formula & symmetry & theory & mean Bader basin volume (Ti) [Å³] & mean Bader basin volume (Mn) [Å³] & mean Bader basin volume (B) [Å³] \\
\hline
Ti3MnB4 & Pmmm & r2SCAN & 8.7 & 15.1 & 9.2 \\